DFT results

crystal; space group; case; theory; remark; result; experimental value
alpha-strontium metatantalate; -; silver-for-strontium substitution, on 1 of 4 sublattice sites; r2SCAN; -; "net spin magnetic moment per cell 1 μ_B; largest on-site spin moment 0.425 μ_B"; -
cesium sodium lithium bromide Cs2Na2LiBr5; C2/m; -; WC; doubtful: it includes the strain energy of another functional's geometry; formation energy per atom -1.96 eV atom⁻¹; -
gallium tantalate (GaTaO4); I41md; (100)-oriented surface, 9.8 Å thin film; HSE06; -; "mean NN distance 1.905 angstrom; slab thickness between the outermost nuclei 9.112 angstrom; shortest interatomic contact 1.824 angstrom"; -
CdO; -; (110) film, about 11 Å thick; HSE06; doubtful: this k-mesh is coarse for a metal; E_vac − E_VBM 5.40 eV; -
Cs3SbTe3; R3m; germanium-for-antimony substitution, on 1 of 4 sublattice sites; LDA; doubtful: it includes the strain energy of another functional's geometry; energy of substitution 0.64 eV; -
In3GaAl4N8; P-4; neutral N vacancy (next to 2 Al, 1 Ga and 1 In), 32-atom cell, from the pure elements; HSE06; doubtful: it includes the strain energy of another functional's geometry; E_f 4.06 eV; -
intermetallic TiZnGa; P-6m2; neutral gallium antisite on the zinc site, 36-atom supercell; HSE06; -; density of electronic states g(E) within roughly 0.4 eV on either side of the Fermi level 0.299 states/eV per atom; -
intermetallic YNb2Pd9; P4/mmm; -; HSE06; -; density of electronic states g(E) within roughly 0.4 eV on either side of the Fermi level 0.713 states/eV per atom; -
intermetallic NaSrBi; -; (10-10)-oriented slab, about 7 Å thick, orientation given in the ordered crystal's axes, with barium in place of the outermost strontium; EV93; -; calculated minimum direct band gap 0.355 eV; -
intermetallic MgRuGa; I4mm; -; PET-MAD-S 1.6 (machine-learned potential); -; formation energy per atom -0.29 eV atom⁻¹; -
Ta4B3Sn; P63/mmc; neutral B vacancy (site 1 of 2), 48-atom cell, from the pure elements; r2SCAN+SOC; -; E_f 1.82 eV; -
hafnium zirconium titanium nitride HfZr4TiN6; Pm; boron-for-nitrogen substitution (next to 2 Ti and 4 Zr), on 1 of 12 sublattice sites; r2SCAN; -; energy of substitution 2.20 eV; -
(100) intermetallic CaPtPdGa2 surface; P4/nmm; 4.1 Å thin film; PBEsol; -; work function Φ 3.78 eV; -
rubidium lithium cadmium fluoride Rb2LiCdF6; Fm-3m; sodium-for-lithium substitution, on 1 of 4 sublattice sites; HSE06; -; density of electronic states g(E) within roughly 0.4 eV on either side of the Fermi level 0.436 states/eV per atom; -
cesium lanthanum lead fluoride CsLaPbF6; P3; neutral lanthanum self-interstitial, 27-atom supercell; GAM; doubtful; "net spin magnetic moment per cell 0.334 μ_B; largest on-site spin moment 0.166 μ_B"; -
(100) Cd4HgS4Te surface; Imm2; 8.5 Å thin film; r2SCAN; -; E_vac − E_VBM 5.54 eV; -
(100) intermetallic SrAuZn2Sn surface; I4mm; 6.7 Å thin film; r2SCAN; -; work function Φ 3.75 eV; -
intermetallic Ba3Sr5Mg; Imm2; -; rev-vdW-DF2; doubtful: it includes the strain energy of another functional's geometry; energy of mixing ΔE_mix (reference states: Ba8Mg and Sr8Mg, both in space group I4/mmm) 4.735 meV per atom; -
strontium gold aluminum germanide Sr2Au4Al3Ge; P-4m2; silicon-for-germanium substitution, on 1 of 4 sublattice sites; r2SCAN+SOC; -; density of electronic states g(E) within roughly 0.4 eV on either side of the Fermi level 0.390 states/eV per atom; -
LaYSi2O7; C2; -; r2SCAN; -; average electron effective mass 0.60 mₑ; -
manganese vanadium selenide MnVSe3; Pm; -; r2SCAN+rVV10; doubtful: the average over energy may be far from the value at the Fermi level itself, and can even change the other way; density of electronic states g(E) within roughly 0.4 eV on either side of the Fermi level 0.493 states/eV per atom; -
rubidium manganese hydride Rb3MnH5; I4/mcm; neutral missing hydrogen atom (1-fold site), 36-atom supercell; HSE06; "not the ground state; doubtful: the run may have ended in a false, metastable or unconverged electronic or spin state"; "average outward movement of the atoms coordinating the defect site 0.172 angstrom; maximum displacement of a host atom from its unrelaxed position 0.298 angstrom"; -
RuPt8; I4/mmm; Pd substituting for Pt (next to 10 Pt and 2 Ru), 1 in 24; optB86b-vdW; -; density of electronic states g(E) within roughly 0.4 eV on either side of the Fermi level 1.537 states/eV per atom; -
(10-11) 4H hexagonal silver surface; -; 6.6 Å thin film; r2SCAN+D3(BJ); -; work function Φ 4.42 eV; Ag (Fm-3m): work function 4.3 eV (approximate)